First-principles data

Formula & Symmetry & System & Method & Remark & Result \\
\hline
hydroxylated (0001) surface of α-quartz SiO₂ with 9.7 geminal Si-OH groups per nm² & - & etch step (*O)2Si(OH)2 + H2O(g) + NH3(g) → (*O)Si(OH)3 + *OH + NH3(g) (H2O breaking the Si-O back bond, with NH3 as the proton's relay), in-plane cell area of 1.44 nm² & transition-state theory on HSE06-D3(BJ)//r2SCAN+rVV10 with a CCSD(T) cluster correction & r2SCAN+rVV10 missed its lab check on barriers; the products lie above the transition state & log10 k (k in s⁻¹, reaction from the adsorbed state, 25 °C) -13.5; log10 k (k in s⁻¹, reaction from the adsorbed state, 250 °C) -2.9; log10 k (k in s⁻¹, reaction from the adsorbed state, 600 °C) 2.8 \\
4H-silicon carbide & #186 & Mg at the Si position next to a vacant C site, Si_h–C_k site pair, total magnetization 1 μ_B (q = +1) and 0 μ_B (q = 0) & DFT-r2SCAN & such barriers missed their lab check, and real ones can be far lower & classical h⁺ capture barrier (CCD curve crossing, q_initial = 0) 0.03 eV; Marcus-theory energy barrier to hole capture, initial charge 0 0.03 eV \\
amorphous mixed oxide of indium, gallium and zinc in the atomic proportions 4:1:1 & - & Ga atom (neighbours O at 1.81, 1.83, 1.85 and 2.00 Å; nearest metal Ga at 2.83 Å; 2.19 Å from the defect) at an O vacancy (charge +2; the missing O was bonded to 2 In and 1 Ga; nearest metals In at 2.1 Å, In at 2.2 Å, Ga at 2.2 Å, In at 3.2 Å and In at 3.9 Å) & DFT-r2SCAN & not checked against measurements; a learned potential made the glass; without the cell's charged background, about 0.2 eV higher per unit of positive charge; with the core hole its sign may differ & Ga 1s binding energy shift without final-state effects, relative to the Ga average in the defect-free film 0.46 eV; Ga 1s binding energy shift in the initial-state approximation, relative to the same atom without the defect 0.62 eV \\
Al-substituted anatase TiO₂ with 4 Al on the Ti sublattice and 2 vacancies on the O sublattice per 12 f.u. & - & lowest-energy configuration found, zero stress & HSE06 on r2SCAN+rVV10 geometries & the same calculation in r2SCAN+rVV10 missed its lab check; these methods wrongly put other TiO2 phases below rutile & total energy referenced to the rutile polymorph -170.3 meV per formula unit \\